| formula | space group | method | remark | formation energy per atom [eV atom⁻¹] |
|---|---|---|---|---|
| Ir₂Pt₇ | P3̄1m | MACE-MPA-0 (machine-learned potential) | - | 0.04 |
| Ru₄CoNi₃ | Imm2 | BEEF-vdW | doubtful: it includes the strain energy of another functional's geometry | 0.18 |
| CaAuZn | Pnma | AM05 | doubtful: it includes the strain energy of another functional's geometry | -0.52 |
| MgCdHgS₃ | C222 | hybrid DFT (HSE06) | - | -0.83 |
| BaPdSb2 | Cmcm | WC | doubtful: it includes the strain energy of another functional's geometry | -0.85 |
| Cs₂K₃AuO₂Te | P4̄m2 | DFT-PBEsol | - | -1.04 |
| Rb₃BiAs₆Se₁₂ | P3̄ | PET-OMat-S (machine-learned potential) | - | -0.44 |
| Fe₄Pt₄Ni | I4/mmm | DFT (r2SCAN) | doubtful: it includes the strain energy of another functional's geometry | -0.21 |
| ordered ZrS₀.₂Se₁.₈ | P3m1 | DFT (LDA) | doubtful: it includes the strain energy of another functional's geometry | -1.37 |
| IrRu | I4₁/amd | PET-OMat-S (machine-learned potential) | - | -0.02 |
| Mg₂ZnAl | P6₃/mmc | SevenNet-l3i5 (machine-learned potential) | - | 0.02 |
| TiCuAl | Imma | DFT (LDA) | doubtful: it includes the strain energy of another functional's geometry | -0.30 |